Computed values

r²SCAN+rVV10 gives a shorted capacitor of polar (Pca21) Hf0.5Zr0.5O2 (001) between Ta-ended TaN(111) electrodes (8 cation planes thick, ordered alloy, rock-salt TaN strained to fit the film, abrupt single-domain model, polarization counted from cubic fluorite, with 1 O added for each outermost cation at its top interface, at the bottom electrode) (remark: this method missed its lab check; an electrode reconstructed; includes any change in the interface's bonding) a change in electron barrier height on polarisation reversal (pointing away from the electrode minus towards it) of -0.78 eV and a λ_eff of the electrode/film interface of -0.060 Å.

r²SCAN+rVV10 predicts that a single Co adatom on α-cristobalite SiO2(101) with 2.4 OSiMe3 and 2.4 OH per nm² (unreacted with the surface) (remark: this method missed its lab check; may include a change of the surface itself; an atom lies within the surface) has a binding energy relative to the free atom (positive = bound) of 0.80 eV.

HSE06//r²SCAN+rVV10 gives the removal of one surface atom as SiF2(g) on originally adsorbate-free Si(111) in the (2×2) adatom/rest-atom reconstruction, with 1.3 F nm⁻² added by adsorption (1.53 nm² cell) (remark: not checked against measurements; an upper bound) a removal energy at the easiest site found, with any ligands taken from the surface of 3.62 eV.

LAK on r²SCAN geometries gives an H atom (neighbours Zn at 1.65 Å (which has 4 O), Zn at 1.70 Å (3 O); nearest O at 2.32 and 2.54 Å) at interstitial H (charge -1; as H on metal; nearest metals Zn at 1.7 Å, Zn at 1.7 Å, Ga at 2.9 Å, Zn at 3.1 Å and Ga at 3.4 Å) in a-InGaZnO (In:Ga:Zn = 1:3:6) (remark: such values missed their lab check, which had only other elements; a learned potential made the glass; usually not the lowest form at this charge; the sign means little, as η is near 1) a NQCC C_Q for ²H of 0.043 MHz and a quadrupolar asymmetry parameter η_Q of 0.98.

r2SCAN predicts that an In atom (bonded to 4 O; to 5 O without the defect; 3.39 Å from the defect) at an O vacancy (charge +2; the missing O was bonded to 2 In and 1 Zn; nearest metals Zn at 2.1 Å, In at 2.5 Å, In at 2.5 Å, Zn at 2.6 Å and In at 3.4 Å) in a-InZnO (In:Zn = 5:1) (remark: such values missed their lab check, which had only other elements; a learned potential made the glass; the sign means little, as η is near 1) has a ¹¹⁵In nuclear quadrupole coupling constant (C_Q) of 153 MHz and a quadrupolar asymmetry parameter η_Q of 0.95.

r2SCAN predicts that the Σ9 (221)[1-10] symmetric tilt GB in fcc Ag with substitutional Ga (one Ga atom per 0.51 nm² of boundary, pulled along its normal at 0 K with the lateral lattice held, 80-site bicrystal 5.8 Å across at its narrowest with boundaries 14 Å apart, strain counted from the clean bicrystal's length) (remark: a rearranged structure's, as it gave way in part first, so it may depend much on the loading steps) has a distance between the Ag-Ga neighbours that the load stretches most (at the highest stress) of 4.29 Å, a radius of the largest empty sphere at the stress maximum, to the nearest atomic centre of 2.6 Å and a max. lateral slip, neighbouring atoms, at peak stress of 1.2 Å.

B3LYP-D4/C-PCM gives the transition state in the aqueous oxidation of the Si-Si bond of SiH(SiH3)2-SiH3 (a cluster model of silicon) by H2O2 (no further explicit waters, etchant at 1 mol/L, one-step oxidation; at this point: 2 Si-O bonds form, Si-Si breaks and O-O breaks) a distance between the central Si and the leaving Si of 2.372 Å, an unsigned wavenumber of the imaginary mode of 142 cm^-1, a forming Si–O bond distance of 2.737 Å and an angle of the bond being formed to the leaving-group bond of 50 deg.

r²SCAN ΔSCF on r²SCAN+rVV10 geometries gives a surface Al atom (bonded to 5 O, and to O of the adsorbate; 0.2 Å below the adsorbate-free surface's top heavy atom) beside intact adsorbed EtOH on clean α-Al2O3(1-102) surface (coverage 0.82 per nm²) an Al 2p3/2 BE shift from the substrate signal of 0.12 eV, an Al 2p3/2 core-level shift excluding final-state screening, relative to the same line of the substrate of -0.09 eV and a ΔBE_final(Al 2p3/2) vs. substrate peak of 0.21 eV.

r²SCAN-D4/SMD//B3LYP-D4 gives the solution-phase oxidation by HO2⁻ of the Si–Si linkage in Si(SiH3)F2–SiH3 (a cluster mimicking silicon, with water as solvent) (6 further explicit waters, etchant at 1 mol/L, multistep oxidation) (remark: this method missed its lab check; another of the molecules may react from a side branch more easily) a maximum Gibbs energy rise from the reactants or any minimum to a later transition state at 25 °C of 21.5 kJ/mol and a common logarithm of the transition-state theory (TST) rate per bond per second in 1 molar etchant at 25 °C of 9.0.

B3LYP-D4/C-PCM predicts that the aqueous oxidation of the Si-H bond of Si(SiH3)2F-H (a cluster model of silicon) by H2O2 with HCl (3 further explicit waters, etchant at 1 mol/L, its parts already together, multistep oxidation) (remark: this method missed its lab check) has a free energy difference at 25 °C between the two points that fix the ωB97M-V barrier (upper minus lower) of 98.2 kJ/mol.

rev-vdW-DF2 gives the reaction Ir(cyclo[CH2CH2CHCHCH2CHCHCH])(Cp)* → Ir(Cp)* + cyclo[CH2CH2CHCHCH2CHCHCH]* on Ir(100) (remark: a much lower path may exist; an earlier saddle may be higher) a breaking Ir-C bond distance at the TS of 3.29 Å, an absolute value of the transition-state imaginary frequency, frozen slab of 41 cm^-1, a q_Bader(ads) at the TS of -0.20 e and a zero-point vibrational energy correction to the forward reaction barrier of 0.02 eV.

G0W0@ωB97X-D3(BJ)//ωB97X-D3(BJ) gives gaseous Co(acac)(C4H6) (name: (acetylacetonato)(butadiene)cobalt) (remark: not checked against measurements; spin-contaminated) a binding energy of the occupied level numbered 13 from the HOMO, degenerate sets counted once of 10.8 eV, a binding energy of the occupied level numbered 14 from the HOMO, degenerate sets counted once of 11.1 eV, a binding energy of the occupied level numbered 15 from the HOMO, degenerate sets counted once of 12.2 eV, a binding energy of the occupied level numbered 16 from the HOMO, degenerate sets counted once of 12.3 eV, a binding energy of the occupied level numbered 17 from the HOMO, degenerate sets counted once of 12.3 eV and a binding energy of the occupied level numbered 18 from the HOMO, degenerate sets counted once of 12.9 eV.

PBEsol predicts that randomly placed Sn atoms on Si sites in NiSi (Pnma) (12.0 per 100 lattice sites, or 24% of the Si sites) has a typical Sn–Sn nearest-neighbor distance of 3.18 Å, a typical nearest-neighbor distance from Sn to Si of 2.86 Å, a typical nearest-neighbor distance from Sn to Ni of 2.46 Å, a typical Si–Si nearest-neighbor distance of 2.71 Å, a typical nearest-neighbor distance from Si to Ni of 2.28 Å and a typical Ni–Ni nearest-neighbor distance of 2.60 Å.

rev-vdW-DF2 gives CCHCHC/Ni2Al3(10-11) (Al-terminated) a shortest C-Al distance (adsorbate C, surface Al) of 1.96 Å, a shortest C-Ni distance (adsorbate C, surface Ni) of 2.25 Å, a length of the longest C-C bond within the adsorbed species of 1.48 Å and an adsorbate C–H bond length of 1.10 Å.

r²SCAN+rVV10 gives one V adatom on H-terminated Ru(0001) with H in every fcc hollow (remark: this method missed its lab check on metal adatoms) a ΔE_ads from the free atom (negative = exothermic) of -3.849 eV.

r²SCAN-D4/SMD//B3LYP-D4 with 12 explicit outer waters gives the aqueous equilibrium [Hg(C3H4N2)(H2O)5]²⁺ + C3H4N2 ⇌ [Hg(C3H4N2)2(H2O)2]²⁺ + 3 H2O (ligand, in any protonation state: pyrazole) (remark: the same calculation in ωB97M-V/SMD missed its lab check; the method's mean absolute error on like measurements is 2.9 log units) a lg K for complex formation at 25 °C of 6.0.

r²SCAN-D4/SMD//B3LYP-D4 predicts that SiO2 etching in water (cluster Si(OSiH3)(OH)2-OH, Si-O bond broken by 2 HF) (3 further explicit waters, etchant at 1 mol/L, its parts already together, associative path) (remark: this method missed its lab check) has a maximum Gibbs energy rise from the reactants or any minimum to a later transition state at 25 °C of 51.8 kJ/mol and a log10 of the reaction rate per bond in 1/s from the Eyring equation at 25 °C with the preassociated etchant complex at 1 M of 3.7.

harmonic transition-state theory on rev-vdW-DF2 gives AlI3* → AlI2* + I* on Al/Ni-terminated NiAl(110) with 8.5 preadsorbed CO per nm² (0.94 nm² cell) (remark: this method missed its lab check on clean surfaces' barriers; may be too fast, as any rise to the separated fragments isn't counted) a log10 k_f(200 °C) in s⁻¹ of 4.5, a log10 k_f(300 °C) in s⁻¹ of 5.8 and a log10 k_f(400 °C) in s⁻¹ of 6.7.

r2SCAN gives a free-standing 0.64 nm thick (110) film of Al2Au (Fm-3m) (3 atomic layers) (remark: not checked against measurements) a per-atom excess energy E_exc vs. bulk (0 K) of 0.472 eV atom⁻¹ and an energy relative to bulk, normalised to the nominal surface area (T = 0 K) of 1.34 J m-2.

HISS predicts that (V_O + N) near the interface of amorphous SiO2 with overlying monoclinic HfO2(001) (0.8 Å into the monoclinic HfO2 from interface 2) (remark: one site in one model; a lower state of another sort isn't counted; not checked against measurements) has a binding energy (positive if bound) relative to a free N atom (Fermi level at mid-gap of monoclinic HfO2) of 3.06 eV.

PBEsol ΔSCF on r²SCAN+rVV10 geometries gives an F atom (bonded to Hf of the surface) of reacted hexafluorobutadiene (split into C4F5 (on Hf and O) and F (on Hf)) on monoclinic HfO2 with a fluorinated (001) face carrying bridging fluorine at an areal density of 7.6 nm⁻² (coverage 0.95 per nm²) (remark: not checked against measurements; one of several forms of this termination; the surface is metastable, as it has a lower form; other products may be lower) a gas-phase-referenced F 1s CLS (C4F6, F bonded to C, F–C 1.35 Å) of -3.91 eV.

transition-state theory with Eckart tunneling on ωB97M-V//ωB97X-D3(BJ) predicts that the formation of Ga(CH2)(CH3)2 and OH from Ga(CH3)3 and a free O atom via gas-phase abstraction (remark: in ωB97M-V at 300 °C it's limited by collisions, so only an upper bound; overstated, as the saddle lies below the reactants; the pair may be trapped as a complex) has a log₁₀ of the rate coefficient in cm³ molecule⁻¹ s⁻¹ at 100 °C in the high-pressure limit of -9.2, a log₁₀ of the rate coefficient in cm³ molecule⁻¹ s⁻¹ at 200 °C in the high-pressure limit of -9.2, a log₁₀ of the rate coefficient in cm³ molecule⁻¹ s⁻¹ at 300 °C in the high-pressure limit of -9.1 and a log₁₀ of the rate coefficient in cm³ molecule⁻¹ s⁻¹ at 400 °C in the high-pressure limit of -9.1.

TASK predicts that Si in place of C close to the boundary between the SiO2 film and the 4H-SiC(1-100) substrate (0.2 Å into the amorphous SiO2 from interface 2, at a site bonded to 1 O + 3 Si) (remark: one site in one model; one charge is only metastable; its depth differs with its charge; the same calculation in HSE06 missed its lab check) has an ε(+2/+1) − E_VBM, 4H-SiC of -0.43 eV.

LC-ωPBE-D3(BJ)/SMD//B3LYP-D4 with no outer waters gives the aqueous conversion of [Co(C3H2O4)2(H2O)2]⁻ (octahedral, singlet, ligand bound by 4 carboxyl O) to [Co(C3H2O4)2(H2O)2]⁻ (octahedral, quintet, ligand bound by 4 carboxyl O) (ligand, in any protonation state: malonate) (remark: not checked against measurements) a ΔG°(25 °C) of 53.3 kJ/mol.

TASK on r²SCAN geometries gives cubic BN (F-43m) containing 5.3×10²¹ cm⁻³ substitutional Mg on B sites (6.25% site fraction) (periodic array of neutral dopants, at the undoped r2SCAN lattice, no spin-orbit coupling) (remark: not checked against measurements) a free-hole density normalized to the dopant density (p/N_dop) of 1.

r2SCAN gives an added nitrogen atom in amorphous Ta50Si20N30 (in one cell, at the highest saddle of the easiest endless path, with nearby atoms Si 1.69, Ta 1.98, Ta 2.05 Å away, without zero-point energy) (remark: not checked against measurements; exchange with the host's own atoms wasn't searched, and may be easier; for H in metallic glasses such barriers are mostly above the measured ones; a learned potential made the glass) an activation energy of permeability (per atom, from N2 gas) of 0.92 eV and a diffusion activation energy E_D of 2.47 eV.

r²SCAN+rVV10 with HSE06 band edges gives interstitial Ti in MgZnSe2 (P-4m2) (an ordered alloy) (remark: a lower state may be missing; a charge may not be stable; a further charge may be stable) a most positive stable charge state of 4 e.

r2SCAN predicts that the gallium-carbon pair (Ga_{Ge}–C_{Ge}) in Ge (in its lowest form at each charge) has an Ω_rel for q = -1 with E_F at the valence-band maximum of -27.0 Å³, a relaxation volume in charge state -1 with the Fermi level at the conduction band minimum of -34.5 Å³, a slope of defect formation energy vs. (001) biaxial tensile strain, charge state -1, Fermi level at VBM of 158 meV/%, a strain sensitivity of the defect formation energy under [110] uniaxial tensile stress, signed minimum over orientations (q = -1, Fermi level at VBM) of 76 meV/% and an upper limit over orientations of the formation energy vs. tensile strain slope, uniaxial stress along [110], charge -1, Fermi energy at the valence band edge of 78 meV/%.

r²SCAN+rVV10 gives an N atom (in C9H17N2Zr; bonded to 2 C and Zr, and to Al of the surface; one of 2 alike) of reacted ZrCp(NMe2)3 (split into C9H17N2Zr (on Al and N) and C2H6N (on Al)) on bare AlN(10-10) (coverage 0.59 per nm²) (remark: other products may be lower) a distance from N to its nearest bonded C neighbour of 1.48 Å, a max. N-C bond distance of 1.49 Å, a nitrogen–zirconium bond length of 2.35 Å, a d(N–Al_surf) of 1.99 Å and a vertical position with respect to the top non-H surface atom prior to adsorption of 1.9 Å.

ωB97M-V/SMD//B3LYP-D4 predicts that the aqueous cleavage of the Si-O bond of Si(OH)3-OC2H5 (a cluster model of deposited SiO2) by HF with H3O⁺ (3 further explicit waters, etchant at 1 mol/L, its parts already together, associative path) (remark: this method missed its lab check) has a maximum Gibbs energy rise from the reactants or any minimum to a later transition state at 25 °C of 59.7 kJ/mol and a log10 of the reaction rate per bond in 1/s from the Eyring equation at 25 °C with the preassociated etchant complex at 1 M of 2.3.

scalar-relativistic r²SCAN gives an isolated pair of neutral Re and Ir atoms (lowest electronic state found, the interaction energy over the bare nuclei's repulsion) (remark: not checked against measurements) an interatomic screening function at 0.45 Å separation of 0.0411, an interatomic screening function at 0.5 Å separation of 0.0321, an interatomic screening function at 0.6 Å separation of 0.0195, an interatomic screening function at 0.7 Å separation of 0.0124, an interatomic screening function at 0.8 Å separation of 0.00808 and an interatomic screening function at 0.9 Å separation of 0.00532.

HISS gives the hydrogen-chlorine pair (H_{i}–Cl_{C}) in 4H-SiC (on the quasi-cubic site of C, net spin 0 μB at charge +2 and 1 μB at charge +1) (remark: such values missed their lab check) an emission FWHM at 0 K for electron capture in charge state +2 of 0.27 eV and a full width at half maximum of the emission band at 0 K for hole capture at charge +1 of 0.49 eV.